Computed values

According to r²SCAN, orthorhombic GeSi5 (Pmma, No. 51) (-2.4% strain along [010], no Poisson relaxation) (remark: doubtful) has an effective mass of electrons of 0.28 m₀.
At the LDA level, K2TaNbO6 (R3m) (-1.5% biaxial strain in the (0001) plane) (remark: doubtful) shows an effective mass of electrons of 0.46 m₀.
According to GGA-PBEsol, orthorhombic ScInAl2N4 (Aem2, No. 39) has an effective mass of electrons of 0.28 m₀.
At the LDA (VWN) level, trigonal Ca2Bi2Se5 (P-3m1, No. 164) (at the lattice parameters of Pb2Bi2Se5) shows an effective mass of electrons of 0.19 m₀.
According to optB88-vdW, monoclinic scandium orthotantalate (ScTaO4) (P21/c, No. 14) ((001)-plane biaxial strain: -2.4%) (remark: doubtful) has an effective mass of electrons of 1.62 m₀.
At the GGA-PBEsol level, monoclinic Sc4In3AlN8 (Pm, No. 6) shows an effective mass of electrons of 0.42 m₀.
According to r²SCAN+rVV10, monoclinic InTaS2Se2 (Pm, No. 6) (remark: doubtful: the gap is so narrow that the bands may be inverted) has an effective mass of electrons of 0.68 m₀.
At the r²SCAN level, monoclinic Ge2Sb2S2Te3 (Cm, No. 8) shows an effective mass of electrons of 0.13 m₀.
At the GGA-PBE level, tetragonal LiBiO2 (I41/amd, No. 141) shows an effective mass of electrons of 0.19 m₀.
At the SCAN level, rhombohedral AlGaO3 (R3c, No. 161) shows an effective mass of electrons of 0.35 m₀.
At the r²SCAN level, trigonal MgZn3O4 (P3m1, No. 156) shows an effective mass of electrons of 0.24 m₀.
At the r²SCAN level, Ca4GeN4 (P21/c) (+1.5% biaxial strain in the (010) plane) shows an effective mass of electrons of 0.37 m₀.
At the r²SCAN level, monoclinic MgPb4S3Se2 (Cm, No. 8) (shear strain of +3% between the [001] and [010] directions) shows an effective mass of electrons of 0.23 m₀.
According to GGA-PBE, orthorhombic ZrSi3O8 (Fmm2, No. 42) has an effective mass of electrons of 0.73 m₀.
At the r²SCAN level, anatase-type tin(IV) oxide shows an effective mass of electrons of 0.24 m₀. When SnO2 (P42/mnm) is measured, the electron mass is 0.3 m_e (density-of-states).
According to GGA-PBE, Tl2LiScF6 (Fm-3m) (at 6 GPa) has an effective mass of electrons of 0.42 m₀.